formula & symmetry & system & theory & remark & result \\
\hline
TiV$_7$ & R-3m & Ta substitutional on Ti, substitution level 1/4 & DFT-PBEsol & - & density of states within about 0.4 eV of the Fermi level 1.630 states/eV per atom \\
Zr$_3$Fe$_2$Cu$_2$P$_4$ & P-3m1 & Ta substitutional on Zr (next to 6 Cu and 6 P), substitution level 1/9 & DFT-r2SCAN & - & density of states within about 0.4 eV of the Fermi level 0.456 states/eV per atom \\
TaPd6Te & P4/mmm & - & DFT-r2SCAN & - & density of states within about 0.4 eV of the Fermi level 0.475 states/eV per atom \\
Y$_3$AuAl$_3$Si$_2$ & P31m & neutral Al vacancy, calculated in a cell of 54 atoms & r²SCAN+SOC & - & density of states within about 0.4 eV of the Fermi level 0.406 states/eV per atom \\
Ta2MoAlN2 & P21/m & neutral N vacancy (next to 1 Mo and 5 Ta), 24-atom cell & DFT-PBEsol & - & density of states within about 0.4 eV of the Fermi level 0.380 states/eV per atom \\
TiPt$_2$Cu & P4/mmm & Zn substitutional on Cu, substitution level 1/8 & DFT-PBEsol & - & density of states within about 0.4 eV of the Fermi level 0.486 states/eV per atom \\
BaAlP$_2$O$_8$ & P-3m1 & neutral P vacancy, calculated in a cell of 36 atoms & DFT-r2SCAN & doubtful: the average over energy may be far from the value at the Fermi level itself, and can even change the other way & density of states within about 0.4 eV of the Fermi level 0.480 states/eV per atom \\
Mn$_3$Ga$_4$ & R-3m & neutral Ga vacancy (11-fold site), calculated in a cell of 28 atoms & DFT (LDA) & - & density of states within about 0.4 eV of the Fermi level 0.597 states/eV per atom; spin polarisation near the Fermi level -38.68 %; net spin moment of the cell 31.6 μB; largest spin moment on one atom 3.127 μB \\
In$_3$Se$_2$S$_2$ & R3m & neutral In self-interstitial, calculated in a cell of 28 atoms & DFT-HSE06 & - & density of states within about 0.4 eV of the Fermi level 0.131 states/eV per atom \\
TiMn$_4$Sn & F-43m & - & DFT-r2SCAN & doubtful & density of states within about 0.4 eV of the Fermi level 1.001 states/eV per atom; spin polarisation near the Fermi level 34.73 %; largest spin moment on one atom 1.353 μB \\
MgLa$_2$MoO$_6$ & C2/m & - & DFT-r2SCAN & - & density of states within about 0.4 eV of the Fermi level 0.192 states/eV per atom; spin polarisation near the Fermi level 99.79 %; largest spin moment on one atom 1.171 μB \\
AuTlSb & Pna2$_1$ & - & rev-vdW-DF2 & - & density of states within about 0.4 eV of the Fermi level 0.310 states/eV per atom \\
Zr$_2$Si & I4/mcm & Co substitutional on Si, substitution level 1/8 & BEEF-vdW & - & density of states within about 0.4 eV of the Fermi level 0.824 states/eV per atom \\
V$_4$Mo$_2$MnFe & Pmm2 & - & mBEEF & doubtful: the average over energy may be far from the value at the Fermi level itself, and can even change the other way & density of states within about 0.4 eV of the Fermi level 0.586 states/eV per atom \\
Nb$_5$Si$_3$ & Fmmm & Hf substitutional on Nb (4-fold site), substitution level 1/20 & v2-sregTM & - & density of states within about 0.4 eV of the Fermi level 0.387 states/eV per atom \\
fcc Ni & - & Nb at a substitutional site, substitution level 1/27 & r²SCAN+rVV10 & - & density of states within about 0.4 eV of the Fermi level 1.112 states/eV per atom; spin polarisation near the Fermi level -70.17 %; largest spin moment on one atom 0.843 μB \\